optB88-vdW//rev-vdW-DF2 run on NiCl2(ads) → NiCl(ads) + Cl(ads) over Cl-precovered (6.9 per nm²) Ni/Si-terminated NiSi(111), slab cell with a surface area of 1.16 nm² (remark: the same calculation in rev-vdW-DF2 missed its lab check on clean surfaces' barriers; the layer rearranges into a higher form than its reference, and a lower one may exist; the saddle has no imaginary mode on a rigid slab) finished: activation barrier relative to the adsorbed reactant = 0.52 eV, E_a,rev (from separately adsorbed products) = 1.03 eV
optB86b-vdW on r²SCAN geometries run on CW (P-6m2), Zn_W defect (remark: not checked against measurements) finished: solution energy of Zn relative to bulk Zn and bulk W = 4.79 eV
r²SCAN+rVV10 run on F-for-NH2 exchanged GaN(10-10) at 6.1 per nm², with one NH2 on each top Ga and one H on each top N before the exchange, 0.99 nm² slab cell finished: Q_Bader (mean) of added F bound to 1 Ga = -0.75 e, mean F-Ga bond length for added F bonded to 1 Ga = 1.767 Å
rev-vdW-DF2 run on Si(111) with each topmost Si atom capped by a single CH3 group, band of the Si-C stretch of CH3 bonded to Si (9 modes per cell), 1.2 nm² per periodic cell finished: intensity-weighted centroid of the harmonic frequencies = 659 cm-1
rev-vdW-DF2 run on bare RuO2(110), ordered monolayer of the sulfonic acid C8H18O3S (R-SO3H → RSO3* + H*, R = octyl, H* on a surface anion), 5.1 molecules per nm², 2 per cell (remark: not checked against measurements; r2SCAN+rVV10's magnetism here may be an artefact) finished: work function of the bare surface = 5.70 eV
ωB97M-V/SMD//B3LYP-D4 run on cleavage of the Si–N bond of the silicon nitride cluster model SiF3-N(SiH3)2 by H3PO4 in aqueous solution, no additional explicit H2O molecules, 1 mol/L etchant, associative route (remark: this method missed its lab check) finished: G(product complex) − G(separated reactants) at 25 °C = 3.7 kJ mol⁻¹
r²SCAN molecular dynamics run on bare amorphous Al2O3, one impact of a neutral 15 eV Ar atom, incident along the normal, aimed at a point 0.1 Å from the highest atom, which is O, on a line that passes 0.10 Å from O at the top and 1.49 Å from Al 0.5 Å below the top, slab at 0 K, depths below the host's highest atom, negative above it (remark: the total energy wasn't well conserved; one trajectory, not a mean; a learned potential made the glass) finished: instantaneous slab kinetic energy (t = 348.9 fs) = 4.23 eV
r²SCAN+rVV10 run on zinc blende GaN co-doped with 4.17% Mg and 2.08% Ta on the cation sites, zero pressure, one Ga45Mg2TaN48 SQS finished: ECN(N) = 4.0, mean bond length around N = 1.949 Å